Simulation summary

With PW91, we obtain for tetragonal NbRu2Al intermetallic (space group P4/mmm, tetragonal) (remark: doubtful: the average over energy may be far from the value at the Fermi level itself, and can even change the other way) a mean density of states in a window of roughly ±0.4 eV centred on EF of 0.345 states/eV per atom.
Calculations on monoclinic Ga3AlN2P2 (space group Cm, monoclinic) with PBEsol yield a mean density of states in a window of roughly ±0.4 eV centred on EF of 0.061 states/eV per atom.
With GFN1-xTB (tight binding), we obtain for TaNbMo2S8 (space group Pm) (1 + 1 superlattice) a mean density of states in a window of roughly ±0.4 eV centred on EF of 0.577 states/eV per atom, a VRH shear modulus G of 25.74 GPa, a Young's modulus E in the Hill approximation of 67.14 GPa and a Poisson's ratio from the Hill-averaged bulk and shear moduli of 0.304.
With WC, we obtain for CoPtNi (space group P3m1) a mean density of states in a window of roughly ±0.4 eV centred on EF of 1.170 states/eV per atom, a spin polarization near EF of -62.07 % and a largest local spin magnetic moment μ_spin of 1.830 μB.
Calculations on monoclinic Ga4PAsSb2 (space group Cm, monoclinic) with rSCAN yield a mean density of states in a window of roughly ±0.4 eV centred on EF of 0.034 states/eV per atom.
Calculations on tetragonal Ru2Co2Zn2SiGe (space group P-4m2, tetragonal) (2 + 2 superlattice) with PBE yield a mean density of states in a window of roughly ±0.4 eV centred on EF of 0.461 states/eV per atom.
Calculations on tetragonal CoNiSi2Ge2 (space group P4mm, tetragonal) (1 + 1 superlattice) with PBE yield a mean density of states in a window of roughly ±0.4 eV centred on EF of 0.263 states/eV per atom.
Calculations on monoclinic PdCoGeSi (space group Pm, monoclinic) with LDA yield a mean density of states in a window of roughly ±0.4 eV centred on EF of 0.381 states/eV per atom.
With TPSS, we obtain for orthorhombic hafnium titanium zirconium nitride HfTiZr2N4 (space group Pmm2, orthorhombic) (1 + 1 superlattice) a mean density of states in a window of roughly ±0.4 eV centred on EF of 0.287 states/eV per atom.
With PBEsol, we obtain for cubic Mo6IrPt intermetallic (space group Pm-3, cubic) (1 + 1 superlattice) a mean density of states in a window of roughly ±0.4 eV centred on EF of 1.114 states/eV per atom.
Calculations on hcp platinum with PBE yield a mean density of states in a window of roughly ±0.4 eV centred on EF of 1.639 states/eV per atom.
With PBE, we obtain for rock-salt TiN (space group Fm-3m) a mean density of states in a window of roughly ±0.4 eV centred on EF of 0.423 states/eV per atom.
With PBEsol, we obtain for TiWCo4 (space group F-43m) a mean density of states in a window of roughly ±0.4 eV centred on EF of 1.613 states/eV per atom, a spin polarization near EF of -5.87 % and a largest local spin magnetic moment μ_spin of 0.229 μB.
With PBE, we obtain for tetragonal Ti2TaNbRu4 intermetallic (space group P4/mmm, tetragonal) (1 + 1 superlattice) a mean density of states in a window of roughly ±0.4 eV centred on EF of 0.736 states/eV per atom.
With PBEsol, we obtain for IrNiPtCu3 (space group P3m1) (1 + 1 superlattice) a mean density of states in a window of roughly ±0.4 eV centred on EF of 0.846 states/eV per atom, a spin polarization near EF of -15.02 % and a largest local spin magnetic moment μ_spin of 0.578 μB.
With RPBE, we obtain for NiAs-type nickel sulphide a mean density of states in a window of roughly ±0.4 eV centred on EF of 0.807 states/eV per atom.
Calculations on orthorhombic TaWSi2C4 (space group P2221, orthorhombic) (2 + 2 superlattice) with LDA yield a mean density of states in a window of roughly ±0.4 eV centred on EF of 0.539 states/eV per atom.
With PBE, we obtain for tetragonal lithium magnesium bismuth arsenide Li2Mg2BiAs (space group P4mm, tetragonal) (1 + 1 superlattice) a mean density of states in a window of roughly ±0.4 eV centred on EF of 0.168 states/eV per atom.
Calculations on monoclinic Co4AgAuZn2 intermetallic (space group P2/m, monoclinic) (1 + 1 superlattice) with PBE yield a mean density of states in a window of roughly ±0.4 eV centred on EF of 0.917 states/eV per atom, a spin polarization near EF of -64.45 % and a largest local spin magnetic moment μ_spin of 1.630 μB.
With PBEsol, we obtain for Cd2MgN2 (space group I4/mmm) a mean density of states in a window of roughly ±0.4 eV centred on EF of 0.243 states/eV per atom.
With PW91, we obtain for Ta2MoCo (space group Fm-3m) a mean density of states in a window of roughly ±0.4 eV centred on EF of 0.710 states/eV per atom, a spin polarization near EF of 27.28 % and a largest local spin magnetic moment μ_spin of 0.949 μB.
Calculations on orthorhombic WGeSi (space group Cmmm, orthorhombic) with rSCAN yield a mean density of states in a window of roughly ±0.4 eV centred on EF of 0.161 states/eV per atom.
Calculations on orthorhombic Ta3AsP2 (space group Imm2, orthorhombic) with PBEsol yield a mean density of states in a window of roughly ±0.4 eV centred on EF of 0.192 states/eV per atom.
With PBE, we obtain for tetragonal AlAg intermetallic (space group P4/mmm, tetragonal) (1 + 1 superlattice) a mean density of states in a window of roughly ±0.4 eV centred on EF of 0.366 states/eV per atom, a ħω_p (directional average) of 8.456 eV, an in-plane Drude plasma frequency of 8.473 eV, a Drude ħω_p (c-axis component) of 8.421 eV, a bulk resistivity × MFP, directional mean of 8.201 10⁻¹⁶ Ω m² and a resistivity–mean free path product in the basal plane of 8.019 10⁻¹⁶ Ω m².